- the gas-phase dissociation Mo(O)MeCl → MoOCl + CH3: r²SCAN-D4//ωB97X-D3(BJ) (remark: not checked against measurements) bond dissociation energy at 0 K 2.66 eV
- P + OH dissociation channel of the isolated P(OH) molecule: PBE0-D3(BJ)//ωB97X-D3(BJ) (remark: not checked against measurements) bond dissociation energy at 0 K 3.76 eV
- the gas-phase dissociation MgCl(SMe) → Mg(SMe) + Cl: PBE0-D3(BJ)//ωB97X-D3(BJ) (remark: not checked against measurements) bond dissociation energy at 0 K 4.63 eV
- gas-phase dissociation Mo(PhEt)(CO) → Mo(CO) + PhEt, PhEt: ethylbenzene: ωB97M-V//ωB97X-D3(BJ) (remark: not checked against measurements) bond dissociation energy at 0 K 2.80 eV
- removal of CO from gaseous W(CO)<sub>3</sub> to leave W(CO)<sub>2</sub>: r²SCAN-D4//ωB97X-D3(BJ) (remark: not checked against measurements) bond dissociation energy at 0 K 3.05 eV
- gas-phase diatomic ScCl dissociating to Sc + Cl: CCSD(T)//ωB97X-D3(BJ) (remark: not checked against measurements; a ground state's spin is unsure) bond dissociation energy at 0 K 4.53 eV
- gas-phase dissociation Ti(NMe2)2 → Ti(NMe2) + NMe2: B2GP-PLYP-D3(BJ)//ωB97X-D3(BJ) (remark: not checked against measurements; a ground state's spin is unsure) bond dissociation energy at 0 K 3.62 eV
- removal of NH<sub>2</sub> from gaseous V(NH<sub>2</sub>)<sub>4</sub> to leave V(NH<sub>2</sub>)<sub>3</sub>: PBE0-D3(BJ)//ωB97X-D3(BJ) (remark: not checked against measurements) bond dissociation energy at 0 K 3.19 eV
- gas-phase dissociation PtMe → Pt + CH3: B2GP-PLYP-D3(BJ)//ωB97X-D3(BJ) (remark: not checked against measurements; a ground state's spin is unsure) bond dissociation energy at 0 K 2.98 eV
- removal of OH from gaseous GaH(OH) to leave GaH: PBE0-D3(BJ)//ωB97X-D3(BJ) (remark: not checked against measurements) bond dissociation energy at 0 K 2.91 eV
- gas-phase dissociation TiCl3(OtBu) → TiCl3 + OtBu: ωB97M-V//ωB97X-D3(BJ) (remark: not checked against measurements) bond dissociation energy at 0 K 4.03 eV
- dissociation of CF<sub>2</sub>Cl<sub>2</sub> into CF<sub>2</sub>Cl and Cl in the gas phase: B2GP-PLYP-D3(BJ)//ωB97X-D3(BJ) (remark: not checked against measurements) bond dissociation energy at 0 K 3.33 eV
- the gas-phase dissociation AsH(NHMe)2 → As(NHMe)2 + H: CCSD(T)//ωB97X-D3(BJ) (remark: not checked against measurements) bond dissociation energy at 0 K 2.96 eV
- the gas-phase dissociation SOF4 → SF4 + O: r²SCAN-D4//ωB97X-D3(BJ) (remark: not checked against measurements) bond dissociation energy at 0 K 3.80 eV
- the gas-phase dissociation ZrOCl2 → ZrCl2 + O: B2GP-PLYP-D3(BJ)//ωB97X-D3(BJ) (remark: not checked against measurements) bond dissociation energy at 0 K 7.69 eV
- dissociation of MoO<sub>2</sub>(NH<sub>2</sub>) into MoO(NH<sub>2</sub>) and O in the gas phase: ωB97M-V//ωB97X-D3(BJ) (remark: not checked against measurements) bond dissociation energy at 0 K 6.43 eV